First-principles data

alpha-quartz silica, gold interstitial (Au_i), defect charge 0, electron spin 1/2, point symmetry ~C1 | DD-PBE0 on HSE06 geometries (remark: this charge is never the stable one) | net unpaired spin on all gold atoms combined: 0.43 electrons | net unpaired spin on all oxygen atoms combined: 0.47 electrons | net unpaired spin on all silicon atoms combined: 0.10 electrons
diamond cubic silicon (Fd-3m), gold–hydrogen complex (Au_Si–H_i), defect charge +1, electron spin 1/2, point symmetry ~C1 | DFT-HSE06 | net unpaired spin on all gold atoms combined: 0.15 electrons | net unpaired spin on all hydrogen atoms combined: 0.03 electrons | net unpaired spin on all silicon atoms combined: 0.82 electrons